WMo3 (Immm) by AM05 → electronic density of states near the Fermi level (within about 0.4 eV) 0.611 states/eV per atom